Simulation summary

We ran r2SCAN on HSE06 geometries on a substitutional technetium impurity at the titanium site in rutile (titanium dioxide) (charge 0, spin 3/2, about D2h symmetry, nucleus: Ti with 6 O at 1.93 to 2.00 Å, 3.57 Å from the atom with the most spin, mean of 4 alike) and found that its Voronoi spin population of the atom is 0.019 electrons.

We ran HSE on a pair made of a substitutional magnesium impurity at the gallium site and a vacant phosphorus site in cubic gallium phosphide (charge -1, spin 1/2, about Cs symmetry, nucleus: P with 4 Ga at 2.35 to 2.38 Å, 2.38 Å from the atom with the most spin, mean of 2 alike) and found that its Voronoi spin population of the atom is 0.066 electrons, its s contribution to the site's PAW-sphere spin magnetisation is 0.007 electrons, its Np↑ − Np↓ in the atom's PAW sphere is 0.028 electrons and its d contribution to the site's PAW-sphere spin magnetisation is 0.003 electrons.

We ran r2SCAN on HSE06 geometries on a pair made of a substitutional carbon impurity at the oxygen site and a substitutional tungsten impurity at the hafnium site in monoclinic hafnia (charge -1, spin 1/2, on the O site with 4 Hf at a mean 2.20 Å, about C1 symmetry, nucleus: W with 1 C at 1.85 Å and 6 O at 2.00 to 2.71 Å, part of the defect and with the most spin) and found that its Voronoi spin population of the atom is 0.796 electrons.

When a pair made of a substitutional aluminum impurity at the germanium site and a substitutional hafnium impurity at the germanium site in quartz-type germania (charge 0, spin 1/2, about C1 symmetry, nucleus: Ge with 4 O at 1.73 to 1.75 Å, 3.62 Å from the atom with the most spin) is calculated with DD-PBE0 on HSE06 geometries (remark: HSE06, which gave the structure, may spread the hole too far), the Voronoi spin population of the atom is -0.002 electrons.